{"formula": "reaction Rh(MeCp)(chd)* → Rh(MeCp)* + chd* on Rh(211) precovered with 7.3 CO per nm²", "case": "1.78 nm² cell, chd: 1,3-cyclohexadiene", "xc": "rev-vdW-DF2", "remark": "the saddle has no imaginary mode on a rigid slab; the layer rearranges into a higher form than its reference, and a lower one may exist; the saddle is mainly another motion than the bond's breaking", "dTS(Rh-C), breaking bond [angstrom]": 3.35, "net adsorbate charge at the transition state from Bader analysis [e]": 0.37, "ZPE difference between transition state and initial state [eV]": -0.09}